DFT results

gas-phase reaction ReCp(CO)2(PEt3) → ReCp(CO)2 + PEt3
functional: PBE0-D3(BJ)
Re-P internuclear distance to the outgoing ligand in the undissociated reactant: 2.323 Å
total Wiberg-Mayer bond order to the leaving ligand: 0.73
inverse compliance constant of the breaking bond: 231 N/m
Bader charge of the leaving ligand in the reactant: 0.22 e
ΔE_elec for dissociation into unrelaxed fragments: 338 kJ mol⁻¹